{"formula": "K2CoV2O7", "sg": "P-421m", "xc": "PBEsol+DMFT", "maximum dynamically screened moment of a d shell in the paramagnetic state [μB]": 2.813, "highest instantaneous on-site magnetic moment of the d electrons [μB]": 2.853}
{"formula": "TaMoSSe3", "sg": "P3m1, trigonal", "case": "neutral tantalum self-interstitial, 48 atoms per supercell", "xc": "PBEsol+DMFT", "maximum dynamically screened moment of a d shell in the paramagnetic state [μB]": 0.439, "highest instantaneous on-site magnetic moment of the d electrons [μB]": 1.824}
{"formula": "KCrS2", "sg": "R3m", "xc": "PBEsol+DMFT", "maximum dynamically screened moment of a d shell in the paramagnetic state [μB]": 3.144, "highest instantaneous on-site magnetic moment of the d electrons [μB]": 3.345}
{"formula": "CaNi2In2(100)", "sg": "I4/mmm, tetragonal", "case": "d_slab = 4.3 Å", "xc": "PBEsol+DMFT", "maximum dynamically screened moment of a d shell in the paramagnetic state [μB]": 0.066, "highest instantaneous on-site magnetic moment of the d electrons [μB]": 0.957, "m*/m_band": 1.235}
{"formula": "CrRh5", "sg": "Cm", "xc": "PBEsol+DMFT", "maximum dynamically screened moment of a d shell in the paramagnetic state [μB]": 0.627, "highest instantaneous on-site magnetic moment of the d electrons [μB]": 2.223, "m*/m_band": 1.297}
{"formula": "LuCu6O8", "sg": "Fm-3m, cubic", "case": "silver-for-copper substitution, 16.7% Ag doping", "xc": "PBEsol+DMFT", "maximum dynamically screened moment of a d shell in the paramagnetic state [μB]": 0.570, "highest instantaneous on-site magnetic moment of the d electrons [μB]": 0.888}
{"formula": "IrRh2In4", "sg": "R-3m, rhombohedral", "xc": "PBEsol+DMFT", "maximum dynamically screened moment of a d shell in the paramagnetic state [μB]": 0.068, "highest instantaneous on-site magnetic moment of the d electrons [μB]": 1.125, "m*/m_band": 1.064}
{"formula": "Hf2TiNi", "sg": "P4/mmm", "xc": "PBEsol+DMFT", "maximum dynamically screened moment of a d shell in the paramagnetic state [μB]": 0.147, "highest instantaneous on-site magnetic moment of the d electrons [μB]": 1.639}
{"formula": "CoPdNi4(11-20)", "sg": "P3m1, trigonal", "case": "d_slab = 3.8 Å", "xc": "PBEsol+DMFT", "maximum dynamically screened moment of a d shell in the paramagnetic state [μB]": 1.627, "highest instantaneous on-site magnetic moment of the d electrons [μB]": 1.904, "m*/m_band": 4.015}
{"formula": "Ni2ZnAl2(0001)", "sg": "P-3m1, trigonal", "case": "d_slab = 4.9 Å", "xc": "PBEsol+DMFT", "maximum dynamically screened moment of a d shell in the paramagnetic state [μB]": 0.039, "highest instantaneous on-site magnetic moment of the d electrons [μB]": 0.917, "m*/m_band": 1.100}
{"formula": "Nb3Ir", "sg": "Pm-3n, cubic", "case": "silicon-for-iridium substitution, 25% Si doping", "xc": "PBEsol+DMFT", "maximum dynamically screened moment of a d shell in the paramagnetic state [μB]": 0.109, "highest instantaneous on-site magnetic moment of the d electrons [μB]": 1.726}
{"formula": "WVS4", "sg": "P-3m1", "case": "As substituting for S (site 1 of 4), 1 in 24", "xc": "PBEsol+DMFT", "maximum dynamically screened moment of a d shell in the paramagnetic state [μB]": 0.536, "highest instantaneous on-site magnetic moment of the d electrons [μB]": 1.831}
{"formula": "Ru4Al3Ge3", "sg": "Cmmm", "xc": "PBEsol+DMFT", "maximum dynamically screened moment of a d shell in the paramagnetic state [μB]": 0.181, "highest instantaneous on-site magnetic moment of the d electrons [μB]": 1.429, "m*/m_band": 1.196}
{"formula": "CrIr3", "sg": "Pm-3m, cubic", "xc": "PBEsol+DMFT", "maximum dynamically screened moment of a d shell in the paramagnetic state [μB]": 1.099, "highest instantaneous on-site magnetic moment of the d electrons [μB]": 2.307}
{"formula": "Co4Ni", "sg": "Immm, orthorhombic", "xc": "PBEsol+DMFT", "maximum dynamically screened moment of a d shell in the paramagnetic state [μB]": 0.811, "highest instantaneous on-site magnetic moment of the d electrons [μB]": 1.620, "m*/m_band": 2.201}
{"formula": "GdYCuO4", "sg": "Cmcm, orthorhombic", "xc": "PBEsol+DMFT", "maximum dynamically screened moment of a d shell in the paramagnetic state [μB]": 0.213, "highest instantaneous on-site magnetic moment of the d electrons [μB]": 0.791, "m*/m_band": 1.964}
{"formula": "TiTaFeCo", "sg": "F-43m, cubic", "case": "neutral antisite tantalum on the cobalt sublattice, 32 atoms per supercell", "xc": "PBEsol+DMFT", "maximum dynamically screened moment of a d shell in the paramagnetic state [μB]": 0.822, "highest instantaneous on-site magnetic moment of the d electrons [μB]": 1.763}
{"formula": "Ba2MgCu2", "sg": "P4/mbm, tetragonal", "case": "manganese-for-copper substitution, 12.5% Mn doping", "xc": "PBEsol+DMFT", "maximum dynamically screened moment of a d shell in the paramagnetic state [μB]": 3.759, "highest instantaneous on-site magnetic moment of the d electrons [μB]": 3.807}
{"formula": "Mn4CuAl5", "sg": "P4/mmm, tetragonal", "xc": "PBEsol+DMFT", "maximum dynamically screened moment of a d shell in the paramagnetic state [μB]": 2.248, "highest instantaneous on-site magnetic moment of the d electrons [μB]": 2.751}
{"formula": "α-TeO2", "sg": "P4_12_12, tetragonal", "case": "molybdenum-for-tellurium substitution, 25% Mo doping", "xc": "PBEsol+DMFT", "maximum dynamically screened moment of a d shell in the paramagnetic state [μB]": 1.794, "highest instantaneous on-site magnetic moment of the d electrons [μB]": 2.137}
{"formula": "orthorhombic MgSiN2", "case": "cobalt-for-magnesium substitution, 1 out of 8", "xc": "PBEsol+DMFT", "maximum dynamically screened moment of a d shell in the paramagnetic state [μB]": 2.813, "highest instantaneous on-site magnetic moment of the d electrons [μB]": 2.850}
{"formula": "Ca2RhAgN", "sg": "P4/mmm", "xc": "PBEsol+DMFT", "maximum dynamically screened moment of a d shell in the paramagnetic state [μB]": 0.050, "highest instantaneous on-site magnetic moment of the d electrons [μB]": 1.154}
{"formula": "WNbSi2P2", "sg": "P4mm", "xc": "PBEsol+DMFT", "maximum dynamically screened moment of a d shell in the paramagnetic state [μB]": 0.000, "highest instantaneous on-site magnetic moment of the d electrons [μB]": 1.697, "m*/m_band": 1.014}
{"formula": "VSn2S6", "sg": "R-3, rhombohedral", "xc": "PBEsol+DMFT", "maximum dynamically screened moment of a d shell in the paramagnetic state [μB]": 0.581, "highest instantaneous on-site magnetic moment of the d electrons [μB]": 1.836, "m*/m_band": 1.452}